First-principles data

We ran transition-state theory on ωB97M-V//r2SCAN+rVV10 on the etch step H2O2(g) → H2O (near the surface, with no covalent bond to it) + O (on the site's own Si and its neighbour Si), with the surface's Si-Si parted (the first reaction of H2O2 near the Si-H end group's bond of (*Si)2(*SiH)SiH) on mono-H-terminated Si(100)-(2×1) (one H bonded to each dimer atom) (in-plane supercell area: 1.18 nm2) (remark: r2SCAN+rVV10 missed its lab check on barriers; another bond may react more easily) and found that its log10 of the rate of crossing the barrier in s⁻¹ (from the gas at 1 Torr, per free site, 25 °C) is -17.6, its log10 of the rate of crossing the barrier in s⁻¹ (from the gas at 1 Torr, per free site, 250 °C) is -8.9, its log10 of the rate of crossing the barrier in s⁻¹ (from the gas at 1 Torr, per free site, 600 °C) is -4.1, its log10 of the rate constant of crossing the barrier in s⁻¹ (from the adsorbed state, 25 °C) is -11.8, its log10 of the rate constant of crossing the barrier in s⁻¹ (from the adsorbed state, 250 °C) is -1.4 and its log10 of the rate constant of crossing the barrier in s⁻¹ (from the adsorbed state, 600 °C) is 4.1.
We ran transition-state theory on rev-vdW-DF2//r2SCAN+rVV10 on the reaction H(g) + CH3* → CH2* + H2(g) (abstraction by a radical) at a surface Si atom at a step's edge on 4H-SiC(0001̄) with single-bilayer steps and hydrogen passivation everywhere but the reaction site (neighbouring Si atom carrying H, lateral cell area 2.62 nm²) (remark: r2SCAN+rVV10 missed its lab check on barriers; a barrierless path may exist) and found that its log10 of the rate of crossing the barrier in s⁻¹ (from the gas at 1 Torr, per free site, 1100 °C) is 5.5.
When the etch step HCl(g) → Cl (on 1 Al and 2 Ni) + H (on 1 Al and 1 Ni) (HCl breaking its H-Cl bond) on bare (110) facet of NiAl (in-plane supercell area: 0.92 nm2) is calculated with transition-state theory on rev-vdW-DF2//r2SCAN+rVV10 (remark: not checked against measurements), the log10 of the rate of crossing the barrier in s⁻¹ (from the gas at 1 Torr, per free site, 250 °C) is 4.9, the log10 of the rate of crossing the barrier in s⁻¹ (from the gas at 1 Torr, per free site, 600 °C) is 4.4, the log10 of the rate constant of crossing the barrier in s⁻¹ (from the adsorbed state, 25 °C) is 11.2 and the log10 of the rate constant of crossing the barrier in s⁻¹ (from the adsorbed state, 250 °C) is 11.5.
We ran transition-state theory on ωB97M-V//r2SCAN+rVV10 on the reaction NH3(g) + CH3* → NH2* + CH4(g) (exchange with a surface group; the molecule's H atom bonds to the surface group's C atom, and the rest of the molecule stays on the surface) at a surface Ga atom on otherwise clean GaN(10-10), strained by +3.0% in its plane (a neighbouring N bears H, 1.40 nm² cell) (remark: not checked against measurements) and found that its log10 of the rate of crossing the barrier in s⁻¹ (from the gas at 1 Torr, per free site, 700 °C) is 1.2, its log10 of the rate of crossing the barrier in s⁻¹ (from the gas at 1 Torr, per free site, 900 °C) is 1.5, its log10 of the rate of crossing the barrier in s⁻¹ (from the gas at 1 Torr, per free site, 1100 °C) is 1.7, its log10 of the rate constant of crossing the barrier in s⁻¹ (from the adsorbed state, 700 °C) is 4.9, its log10 of the rate constant of crossing the barrier in s⁻¹ (from the adsorbed state, 900 °C) is 6.4 and its log10 of the rate constant of crossing the barrier in s⁻¹ (from the adsorbed state, 1100 °C) is 7.5.